Simulation summary

Calculations on Cd2KCs2Br7 (space group I4/mmm) with r2SCAN+rVV10 yield a m_e* in the ab plane of 0.28 m_e and an electron effective mass along c of 1.7 m_e.
Calculations on Sc3Rb2F11 (space group P2_1/m) with r²SCAN yield a distance to the convex hull of 5 meV per atom, a cohesive energy (E_coh) of 5.45 eV/atom and a density of 3.51 g/cm³.
With r2SCAN+rVV10, we obtain for BiLi2RbI6 (space group R-3) a mean atomic volume of 42 A^3/atom.
Calculations on VAsO4 (space group Pnna) with r²SCAN yield a V_zz at the V nucleus of -5.94 ×10²¹ V/m², a V-site field-gradient asymmetry parameter of 0.81, a V quadrupolar coupling magnitude of 7.47 MHz, a highest-frequency V NQR line of 1.49 MHz, a V_zz at the As nucleus of -26.0 ×10²¹ V/m² and an As-site field-gradient asymmetry parameter of 0.69.
With HSE06, we obtain for NiCu2TeO6 (space group I2_12_12_1) a theoretical smallest direct gap of 3.06 eV and a theoretical band gap with SOC of 3.03 eV.
Calculations on Al4AuYSi2 (space group R-3m) with r²SCAN yield an Y 4d projected DOS at the Fermi level (states/eV per Y atom) of 0.48, an Au 5d projected DOS at the Fermi level (states/eV per Au atom) of 0.025, an Al 3p projected DOS at the Fermi level (states/eV per Al atom) of 0.12 and a Si 3p projected DOS at the Fermi level (states/eV per Si atom) of 0.13.
Calculations on SrBa2O3 (space group Fddd) with r²SCAN yield an effective electron mass in the b direction of 0.52 m_e, a conduction-band effective mass along a of 0.53 m_e and an electron effective mass along c of 0.54 m_e.
With r²SCAN, we obtain for ordered MgSe0.5S0.5 (space group I-42d) a ∂E_g/∂p of 91.5 meV/GPa, a theoretical dE_g/d ln V of -5.00 eV, a theoretical change in the smallest direct energy gap per unit volumetric strain of -5.00 eV and a bulk modulus (K) of 54.6 GPa.
With r2SCAN+U, we obtain for BaV2SbO8 (space group P-3) a m(V) of 0.21 Bohr magnetons and a m(Sb) of 0.07 Bohr magnetons.
Calculations on RhSrAs2 (space group Cmcm) with r²SCAN yield a reflectance (λ = 450 nm) of 41 %, a reflectance (λ = 550 nm) of 44 %, a reflectance (λ = 633 nm) of 46 % and a reflectance (λ = 650 nm) of 47 %.
With r2SCAN+U, we obtain for NiSeO4·H2O (space group C2/c) an n-type DOS effective mass of 0.55 m_e, an effective density of states in the conduction band at 300 K of 1e+19 per cm³, a separation between the lowest conduction band and the next one of the same spin of 0.37 eV, an effective mass (holes) of 4.6 m_e, a DOS effective mass m*_DOS (holes) of 5.4 m_e and a VB effective density of states at 300 K of 3.1e+20 per cm³.
Calculations on RbSbTe2 (space group R-3m) with r2SCAN+rVV10 yield a theoretical minimum direct band gap with spin-orbit coupling of 1.19 eV.